Calculated properties

DFT (r2SCAN) gives Ti on La's site in hexagonal La2O3 [P-3m1] (remark: this charge state isn't settled) a Q<sub>Bader</sub>(Ti), q = -1 of 1.53 e.